Crystal	Space group	System	Method	Remark	Result
La2AsTe	P4/mmm	-	r²SCAN+D3(BJ)	-	mean atomic volume 31.5 Å³ per atom
trigonal AlAsInP	P3m1	ε = -4.5% along [1-100], all other strain components zero	DSH	-	computed minimum vertical band gap 2.152 eV
CsNaCd2As2	P-3m1	-	r²SCANh	-	computed electronic band gap 0.81 eV
trigonal Hf<sub>2</sub>NbSe<sub>8</sub>Sn	P3m1	-	DFT-LDA	-	N(E) within ~0.4 eV of E<sub>F</sub> 0.250 states/eV per atom
33R-SiC	R3m	+1% biaxial strain in the (11-20) plane, other dimensions held	r2SCAN meta-GGA	-	lowest zone-center optical phonon frequency (negative if imaginary) 85.00 1/cm
monoclinic Ga<sub>2</sub>S<sub>5</sub>	C2/m	-	DFT-LDA	-	CBM effective mass 0.27 m₀
hexagonal CdCsP	P6<sub>3</sub>/mmc	-	HSE06 hybrid DFT	without LO-TO splitting	highest-frequency Γ mode without LO–TO splitting 266 1/cm
monoclinic AuO<sub>2</sub>Rb	C2/m	-	HSE06 hybrid DFT	-	computed electronic band gap 2.95 eV
hexagonal Hf<sub>2</sub>N<sub>6</sub>VZr<sub>3</sub>	P-62m	-	DFT-LDA	-	N(E) within ~0.4 eV of E<sub>F</sub> 0.389 states/eV per atom; largest local magnetic moment (spin contribution) 0.000 μB
tetragonal CuPdTi	I4mm	in the HfPdCu lattice	DFT (PBEsol)	-	ρλ perpendicular to the c-axis 14.18 10⁻¹⁶ Ω m²; (ρλ)_c 18.01 10⁻¹⁶ Ω m²
tetragonal N<sub>2</sub>OZr<sub>2</sub>	I4/mmm	-	r2SCAN meta-GGA	-	computed minimum vertical band gap 2.383 eV
AlCo3Ge2	P6/mmm	-	DFT (PBEsol)	without LO-TO splitting	highest-frequency Γ mode without LO–TO splitting 350 1/cm
TiTa4Mo	C2/m	-1.5% uniaxial strain along [100]	r2SCAN meta-GGA	without LO-TO splitting	highest-frequency Γ mode without LO–TO splitting 241 1/cm
hexagonal Cu<sub>2</sub>Ni<sub>3</sub>Y	P6/mmm	-	r²SCAN+rVV10	-	E<sub>form</sub> -0.25 eV/atom
monoclinic Ag<sub>2</sub>Al<sub>2</sub>S<sub>3</sub>Se	C2	-	DFT (PBEsol)	-	E<sub>form</sub> -0.72 eV/atom
NiAuIn4	P4/mmm	-	DFT (PBEsol)	-	lowest zone-center optical phonon frequency (negative if imaginary) 76.00 1/cm; phonon-limited basal-plane resistivity at room temperature 5.895 μΩ-cm; phonon-limited electrical resistivity ρ<sub>c</sub> at room temperature 7.273 μΩ-cm; EPC constant λ 0.284; electronic mean free path at room temperature 17.59 nm